{"formula": "rhombohedral Ni2CuSn4", "sg": "R-3m", "xc": "PET-OMat-S (machine-learned potential)", "V/N [Å^3/atom]": 19.2}
{"formula": "rhombohedral PtPdSi4", "sg": "R-3m", "xc": "HSE03", "density of states N(E) averaged over approximately E_F ± 0.2 eV [states/eV per atom]": 0.275}
{"formula": "cubic elemental tantalum", "sg": "Fd-3m", "xc": "BEEF-vdW", "density of states N(E) averaged over approximately E_F ± 0.2 eV [states/eV per atom]": 1.171}
{"formula": "P4SO6", "sg": "P21/c", "case": "at 2 GPa", "xc": "rVV10", "computed band gap [eV]": 2.85}